{"formula": "clean bixbyite Sc2O3(111)", "case": "ligand transfer O* + SF4 → O-SF3* + F*, which hands F to a top Sc atom (originally bonded to 5 O), cell area 1.67 nm²", "xc": "RPBE//r²SCAN+rVV10", "remark": "not checked against measurements; the ligand ends on another atom", "energy change from the separated reactants to the product [eV]": -0.97, "reaction energy from the separated reactants to the product, at the best site found [eV]": -1.61}
{"formula": "elementary step Si2H6_ad → 2 SiH3_ad on Mo(110) with a Br precoverage of 3.6 × 10¹⁴ atoms/cm²", "case": "A = 1.12 nm²", "xc": "RPBE//rev-vdW-DF2", "remark": "not checked against measurements; an adsorbate has partly split; it may split as it lands; an adsorbed state may be short-lived", "surface reaction energy ΔE, each adsorbate in its own cell [eV]": -0.36}
{"formula": "porous organosilicate glass (SiCOH) with two methyl groups to three Si (modelled as Si27C18O45H54)", "case": "reaction Si-CH3 + CH3OH → Si-OCH3 + CH4 of one molecule with one Si-CH3 bond, at one 1.84 Å bond picked for a low transition state, with the attacked Si bonded to 3 O and 1 C, and the leaving C to 3 H and 1 Si at angles of 111°, 111° and 112° to the bond", "xc": "PBE0-D3(BJ) on r²SCAN+rVV10 geometries", "remark": "the same calculation in r2SCAN+rVV10 missed its lab check on reaction energies; the glass is a bond-switching model", "reaction energy ΔE (from the isolated molecule and bare glass, byproduct released as gas, negative if favorable) [eV]": -1.18}
{"formula": "conversion of the ring species cyclo[CH2CHCHCH2CHCHCHCH]* to cyclo[CH2CHCHCHCHCHCHCH]* with release of H* onto Rh(100)", "xc": "optB88-vdW//rev-vdW-DF2", "remark": "not checked against measurements", "surface reaction energy ΔE, each adsorbate in its own cell [eV]": -0.46}
{"formula": "surface-fluorinated monoclinic HfO2(-111) (F coverage: 18.3 atoms/nm²)", "case": "ligand transfer F* + TiCl4 → Cl* + TiFCl3, which hands Cl to a top Hf atom (originally bonded to 5 F and 3 O; already with 1 Cl in place of as many F), cell area 1.31 nm²", "xc": "RPBE//r²SCAN+rVV10", "remark": "not checked against measurements; the ligand ends on another atom; the starting surface has a lower form; the surface is metastable, as it has a lower form", "ΔE (most strongly bound state found → separated products) [eV]": -0.50}
{"formula": "pristine Ta(110) surface", "case": "reaction MoOCl4 → MoOCl3* + Cl* (dissociative adsorption), surface supercell of 1.23 nm²", "xc": "RPBE//r²SCAN+rVV10", "remark": "not checked against measurements; other bonds change too", "energy change on going from the separated reactants to the product [eV]": -6.05}
{"formula": "OH-covered amorphous SiO2 (4.1 nm⁻²)", "case": "etch step (*O)2SiF2 + HF(g) + NH3(g) → (*O)SiF3 + *OH + NH3(g) (HF breaking the Si-O back bond, with NH3 as the proton's relay; once the site has reacted with 1 HF), initial bond lengths at one Si site: Si–F 1.57 and 1.57 Å, Si–O 1.61 and 1.61 Å, cell area 1.45 nm²", "xc": "HSE06-D3(BJ)//r²SCAN+rVV10", "remark": "not checked against measurements; one patch of a glass that a learned potential made; one site of one small amorphous model; the surface is metastable, as it has a lower form", "net reaction energy including product desorption, relative to the separated reactants [eV]": -0.30, "lowest reaction energy found among the sites, separated reactants to separated products [eV]": -0.56, "energy change from the separated reactants to the products as adsorbed, desorption not included [eV]": -1.03}
{"formula": "reaction HfHCp(NH)Cl* → HfCp(NH)Cl* + H* on Hf/N-terminated HfN(100)", "xc": "RPBE//rev-vdW-DF2", "remark": "this method puts whole depositions too far uphill", "surface reaction energy ΔE, each adsorbate in its own cell [eV]": 0.47}
{"formula": "phosphosilicate glass (PSG) with P:Si = 1:8 (Si32P4O74 model)", "case": "reaction Si-O + H2S → Si-SH + H-O of one molecule with one Si-O bond, breaking one 1.63 Å bond, chosen for its low saddle-point energy, between an attacked Si with 4 O ligands and a leaving O linking 2 Si at an angle of 127°", "xc": "r²SCAN on r²SCAN+rVV10 geometries", "remark": "the same calculation in r2SCAN+rVV10 missed its lab check on reaction energies; the glass is a bond-switching model", "ΔrE relative to the infinitely separated molecule and glass, negative if exoergic [eV]": 0.82}
{"formula": "reaction H2* → 2 H* on Si-terminated CoSi2(111) precovered with 10.8 H per nm²", "case": "A = 1.12 nm²", "xc": "r²SCAN+rVV10//rev-vdW-DF2", "remark": "not checked against measurements", "surface reaction energy ΔE, each adsorbate in its own cell [eV]": -0.62}
{"formula": "Br loss from SiBr2N(CH3)2* to give SiBrN(CH3)2* and Br* on the Si-terminated (210) facet of HfSi (axis convention b < c < a)", "xc": "RPBE//rev-vdW-DF2", "remark": "not checked against measurements; a bond is so stretched that an adsorbate may be little more than its pieces", "surface reaction energy ΔE, each adsorbate in its own cell [eV]": -1.04}
{"formula": "the reaction N(CH3)2* → CH3NCH2* + H* on Al-terminated Ni2Al3(10-11)", "xc": "rev-vdW-DF2", "remark": "not checked against measurements", "surface reaction energy ΔE, each adsorbate in its own cell [eV]": -0.18}
{"formula": "reaction of adsorbed CH3OH with adsorbed F to give adsorbed CH3O and adsorbed HF on Ru(0001) pre-covered with 11.8 F atoms per nm²", "case": "A = 1.02 nm²", "xc": "rev-vdW-DF2", "remark": "not checked against measurements; an adsorbed state may be short-lived", "surface reaction energy ΔE, each adsorbate in its own cell [eV]": -0.26}
{"formula": "glassy As2Se3", "case": "reaction As-As + HCl → As-Cl + H-As of one molecule with one As-As bond, one 2.48 Å bond taken as representative, with the attacked As bonded to 2 Se and 1 As and the leaving As bonded to 2 Se and 1 As at angles of 97° and 102° to the bond", "xc": "PBE0-D3(BJ) on r²SCAN+rVV10 geometries", "remark": "the same calculation in r2SCAN+rVV10 missed its lab check on reaction energies; a learned potential made the glass; the attacked bond doesn't fully break", "ΔrE relative to the infinitely separated molecule and glass, negative if exoergic [eV]": 0.34}
{"formula": "amorphous La2Si2O7", "case": "reaction La-O + HCl → La-Cl + H-O of one molecule with one La-O bond, at one 2.41 Å bond picked for a low transition state, with the attacked La bonded to 7 O, and the leaving O to 1 Si and 2 La at angles of 97° and 121° to the bond", "xc": "r²SCAN+rVV10", "remark": "this method missed its lab check on reaction energies; a learned potential made the glass; other bonds change too; the search is unsure in glasses with a metal; the molecule falls apart with no barrier; the attacked bond doesn't fully break", "ΔrE relative to the infinitely separated molecule and glass, negative if exoergic [eV]": -1.45}
{"formula": "Ge(110) surface with each topmost Ge atom bonded to one F atom", "case": "etch step (*Ge)GeF3 + *Ge-F → *Ge + *Ge + GeF4(g) (GeF4 leaving, with a neighbour's F; once the site has reacted with 2 F2), in-plane cell area of 1.36 nm²", "xc": "r²SCAN+rVV10", "remark": "not checked against measurements; may include the relief of strain in an etched pit; other bonds change too", "ΔEr with products still adsorbed [eV]": 1.01}
{"formula": "the reaction NiCp(NO)* + H* → Ni(NO)* + CpH* on Ni/Si-terminated NiSi(010) (axes b < a < c)", "xc": "rev-vdW-DF2", "remark": "this method puts whole depositions too far uphill", "surface reaction energy ΔE, each adsorbate in its own cell [eV]": -0.54}
{"formula": "CH(ads) → C(ads) + H(ads) on Ir(111) covered with 9.7 O atoms nm⁻²", "case": "A = 1.03 nm²", "xc": "optB88-vdW//rev-vdW-DF2", "remark": "not checked against measurements; the layer rearranges into a higher form than its reference, and a lower one may exist; the search may have missed a lower arrangement of the layer", "surface reaction energy ΔE, each adsorbate in its own cell [eV]": 1.60}
{"formula": "reaction C6H6* → cyclo[CCHCHCHCHCH]* + H* on Mo/Si-terminated tetragonal MoSi2(110)", "xc": "rev-vdW-DF2", "remark": "not checked against measurements", "surface reaction energy ΔE, each adsorbate in its own cell [eV]": 0.12}
{"formula": "reaction Al(N(CH3)2)I* → Al(N(CH3)2)* + I* on Al/Cu-terminated θ-CuAl2(101)", "xc": "r²SCAN+rVV10//rev-vdW-DF2", "remark": "this method puts whole depositions too far uphill", "surface reaction energy ΔE, each adsorbate in its own cell [eV]": -0.13}
{"formula": "clean bixbyite In2O3(111) surface", "case": "etch step *OH + *OH → *O + H2O(g) (H2O forming from OH and a neighbouring OH; once the site has reacted with 2 HF), in-plane cell area of 1.78 nm²", "xc": "RPBE//r²SCAN+rVV10", "remark": "not checked against measurements; the initial surface may have a lower form; the product is barely a minimum", "ΔEr with products still adsorbed [eV]": 1.32}
{"formula": "dissociation of adsorbed Al(C2H5)3Br into adsorbed Al(C2H5)2Br and C2H5 on the Al-terminated (110) surface of D0₂₃ ZrAl3", "xc": "r²SCAN+rVV10//rev-vdW-DF2", "remark": "this method puts whole depositions too far uphill", "surface reaction energy ΔE, each adsorbate in its own cell [eV]": -0.73}
{"formula": "(0001) surface of β-Si3N4 terminated by NH2 (6.0 nm⁻²) and NH (6.0 nm⁻²)", "case": "etch step (*N)2(*NH)Si(OCH3) + HCl(g) → (*N)2(*NH)SiCl + CH3OH(g) (HCl replacing OCH3), in-plane cell area of 1.50 nm²", "xc": "HSE06-D3(BJ)//r²SCAN+rVV10 with a CCSD(T) cluster correction", "remark": "not checked against measurements", "energy of the separated products relative to the separated reactants [eV]": 0.11, "energy of reaction from infinitely separated reactants to surface-bound products prior to desorption [eV]": -0.23, "E_des of the gaseous product [eV]": 0.34}
{"formula": "otherwise clean Si(001)-(2×1) surface", "case": "reaction SiHCl2* → SiHCl* + Cl* (decomposition of an adsorbed fragment; the group's Cl moves to a surface Si atom that is bonded to its site, and its Si atom bonds to a surface Si atom that is bonded to its site) at neighbouring atoms of two dimers in one row (Si-SiHCl2 and Si-H), surface supercell of 2.36 nm²", "xc": "HSE06-D3(BJ)//r²SCAN+rVV10", "remark": "not checked against measurements; the reference surface isn't in its lowest form; the reference surface relaxed to a lower form", "reaction energy (negative = exothermic) [eV]": 0.05, "ΔE_rxn, product at the best site found [eV]": -0.75}